DFT results

Compound & System & Functional & Remark & Result \\
\hline
the reaction Mo((CH3)3CN)2(N(CH3)2)2* + O* → Mo(CH3C(CH2)(CH3)N)((CH3)3CN)(N(CH3)2)2* + OH* on Mo(110) & - & rev-vdW-DF2 & this method puts whole depositions too far uphill & reaction energy with each species adsorbed separately 0.72 eV \\
the reaction Al(N(CH3)2)3* + TiCl4* → Al(N(CH3)2)3Cl* + TiCl3* on Al-terminated Al3Ti(110) & - & rev-vdW-DF2 & this method puts whole depositions too far uphill & reaction energy with each species adsorbed separately 0.55 eV \\
a-SiO2 with an OH site density of 4.1 sites/nm² & reaction O-H* + Ru(dmpd)2 → O-Ru(dmpd)* + Hdmpd (Ru(dmpd)2 = bis(2,4-dimethylpentadienyl)ruthenium) at a full inhibitor layer of acetic acid (bound by AcOH + OH* → C2H3O2* + H2O; 3.4 per nm²), 1.45 nm² periodic slab model & ωB97M-V//r²SCAN+rVV10 & not checked against measurements; one patch of a glass that a learned potential made; the slab has a lower form & reaction energy from the separated reactants to the adsorbed products 0.24 eV; reaction energy between isolated reactants and isolated products 0.37 eV \\
conversion of surface-bound cyclo[CH(O)CHCH2CHCHCH] to cyclo[CH(O)CHCHCHCHCH] by O adatoms, with OH* as co-product, on Ir(111) & - & rev-vdW-DF2 & not checked against measurements & reaction energy with each species adsorbed separately -0.03 eV \\
Ru (0001), bare & reaction H2 → H* + H*, 1.01 nm² periodic slab model & rev-vdW-DF2//r²SCAN+rVV10 & not checked against measurements & reaction energy from the separated reactants to the adsorbed products -1.17 eV \\
a-Si3N4 with an areal density of 4.3 per nm² for NH2 and 4.3 per nm² for NH & reaction triazole → C2H2N3* + H* (by N-H scission, opening one of the surface's Si-N bonds; triazole = 1,2,4-triazole), 1.16 nm² periodic slab model & ωB97M-V//r²SCAN+rVV10 & not checked against measurements; its edge-sharing tetrahedra may be unusually reactive; one patch of a glass that a learned potential made; the slab has a lower form & reaction energy from the separated reactants to the adsorbed products -0.96 eV \\
H-covered Si(001)-2×1, with one As atom in the nearest like top site that isn't bonded to the site & reaction H* + H* → H2(g) (recombinative desorption) at neighbouring atoms of two dimers in one row (Si-H and Si-H), no H on As, 2.36 nm² cell & HSE06-D3(BJ)//r²SCAN+rVV10 & not checked against measurements & ΔE_rxn (separated products) 2.33 eV; energy of reaction to the adsorbed products (desorption not included) 2.25 eV; desorption energy of the gas-phase product 0.08 eV \\
W (110), bare & reaction Hf(OtBu)4 → C16H35HfO4* + H* (by C-H scission; Hf(OtBu)4 = tetrakis(tert-butoxo)hafnium), 1.48 nm² periodic slab model & optB88-vdW//r²SCAN+rVV10 & not checked against measurements & reaction energy from the separated reactants to the adsorbed products -3.38 eV \\